{"compound": "Mn5Ir", "space_group": "P-62m", "system": "(10-10) surface, 7.6 Å film", "method": "DFT (LDA)", "density of states within about 0.2 eV of the Fermi level [states/eV per atom]": 1.343}
{"compound": "monoclinic Y4CuIn", "space_group": "P21/m", "system": "(010) facet, 13.9 Å film", "method": "SCAN+rVV10", "density of states within about 0.2 eV of the Fermi level [states/eV per atom]": 1.096}
{"compound": "orthorhombic TaW2Mo", "space_group": "Imm2", "system": "(010) facet, 11.2 Å film", "method": "DFT (r2SCAN)", "density of states within about 0.2 eV of the Fermi level [states/eV per atom]": 0.588}
{"compound": "SrMg2Ag", "system": "(001) film, about 13 Å thick, with Cd for the outermost Mg", "method": "DFT (r2SCAN)", "remark": "doubtful", "density of states within about 0.2 eV of the Fermi level [states/eV per atom]": 0.510}
{"compound": "orthorhombic Co2Te2ClBr", "space_group": "Pmm2", "system": "sheet, 1 layer", "method": "r2SCAN+rVV10", "density of states within about 0.2 eV of the Fermi level [states/eV per atom]": 0.316, "spin polarisation near the Fermi level [%]": 5.86, "largest spin moment on one atom [μB]": 0.336}
{"compound": "BaIr2Sn2", "system": "(010) film, about 12 Å thick (on the ordered crystal's own axes), with Pb for the outermost Sn", "method": "DFT-PBEsol", "density of states within about 0.2 eV of the Fermi level [states/eV per atom]": 0.602}
{"compound": "orthorhombic WSnS3Te", "space_group": "Imm2", "system": "(110) facet, 10.5 Å film", "method": "DFT (r2SCAN)", "density of states within about 0.2 eV of the Fermi level [states/eV per atom]": 0.188}
{"compound": "W2CoPt", "space_group": "I4/mmm", "system": "(100) surface, 3.8 Å film", "method": "EV93", "density of states within about 0.2 eV of the Fermi level [states/eV per atom]": 1.043}
{"compound": "tetragonal Ti4TaAl5", "space_group": "P4/mmm", "system": "(101) facet, 8.3 Å film", "method": "DFT-PBEsol", "density of states within about 0.2 eV of the Fermi level [states/eV per atom]": 1.020}
{"compound": "monoclinic Nb8V2Mo", "space_group": "C2/m", "system": "(001) facet, 10.6 Å film", "method": "DFT (r2SCAN)", "density of states within about 0.2 eV of the Fermi level [states/eV per atom]": 1.270}
{"compound": "tetragonal SrRh2SiGe", "space_group": "P4/nmm", "method": "r2SCAN-L", "remark": "doubtful", "density of states within about 0.2 eV of the Fermi level [states/eV per atom]": 0.544}
{"compound": "monoclinic Sc2MnFeCGe2", "space_group": "Cm", "method": "DFT-PBEsol", "density of states within about 0.2 eV of the Fermi level [states/eV per atom]": 0.682, "spin polarisation near the Fermi level [%]": -3.91, "largest spin moment on one atom [μB]": 0.921}